Simulation summary

Task: estimate the PBEsol result for FeRbO6I [P312, #149] (under an applied pressure of 10 GPa).
Answer: largest on-site spin moment 1.675 μB

Task: estimate the rVV10 result for TaV2C2 [Immm].
Answer: E_f -0.52 eV/atom

Task: estimate the PET-OMAD-S (machine-learned potential) result for ZnAuPtPd [I4/mmm, #139].
Answer: shear modulus (VRH average) 48.50 GPa, Young's modulus (Voigt–Reuss–Hill average) 133.7 GPa, elastic stiffness coefficient c11 237.2 GPa, elastic stiffness coefficient c12 136.0 GPa, elastic stiffness coefficient c13 171.0 GPa and elastic stiffness coefficient c33 212.1 GPa

Task: estimate the r2SCAN result for BiTi2Sc2Sb [I4mm, #107].
Answer: unit-cell edge length a 4.079 Å, c-axis length 15.57 Å, mass density 6.620 g cm⁻³ and mean distance to the closest neighbouring atom 2.915 Å

Q: What does LDA give for molybdenum(IV) sulfide (MoS2) [R-3m, #166]?
A: The density of electronic states g(E) within roughly 0.2 eV on either side of the Fermi level is 0.422 states/eV per atom and the Fermi velocity averaged over the Fermi surface is 3.743 10⁵ m/s.

Q: What does rVV10 give for Sn2HfS4Se2 [C2/m] (on the lattice of Sn2PtS4Se2)?
A: The density of electronic states g(E) within roughly 0.2 eV on either side of the Fermi level is 0.138 states/eV per atom.

Q: What does PBEsol+SOC give for NiPtFe4 [P6/mmm, #191]?
A: The net magnetization is 1.38 μB/atom.

Task: estimate the LAK result for GaPd3AuNi [P-6m2, #187].
Answer: density of electronic states g(E) within roughly 0.2 eV on either side of the Fermi level 0.430 states/eV per atom

Task: estimate the PBEsol result for chalcopyrite copper gallium telluride (uniaxial [110] strain of +0.5%).
Answer: me* 0.04 m_0

Task: estimate the r2SCAN result for Ni2ZnLu2 [Immm, #71].
Answer: mass density 10.34 g cm⁻³, mean distance to the closest neighbouring atom 2.562 Å, unit-cell edge length a 4.129 Å, length of lattice vector b 5.264 Å, c-axis length 7.875 Å and average nearest-neighbor distance at the 3-coordinate Ni site 2.476 Å

Task: estimate the r2SCAN result for RbIF [I4/mmm, #139].
Answer: calculated Eg^dir 1.899 eV

Task: estimate the PBEsol result for Ag3GeF7 [R3m, #160].
Answer: me* 0.43 m_0

Q: What does r2SCAN give for cubic VCaO3 [Pm-3m, #221]?
A: The reflectance at 589 nm is 10.84 %, the real refractive index (589 nm) is 1.980, the k at 589 nm is 0.050, the real refractive index (193 nm) is 1.766 and the k at 193 nm is 0.831.

Task: estimate the PBE0-1/3 result for ordered Cd0.75Zn0.25S0.25Se0.75 [P3m1, #156].
Answer: calculated band-gap energy 2.80 eV

Task: estimate the SevenNet-0 (machine-learned potential) result for CuPt2Co [P4/mmm, #123].
Answer: wavenumber of the lowest-lying optical phonon at the Brillouin zone centre (negative if imaginary) 59.71 cm^-1

Task: estimate the PBEsol+D3 result for Te [P3121] (+2.4% uniaxial strain along [0001], other dimensions held) (remark: doubtful: it relaxed to a cell whose proportions differ from the given one's by over 8%).
Answer: calculated band-gap energy 0.00 eV
In the lab, unstrained Te (P3121) shows a band gap of 0.33 eV (0 K).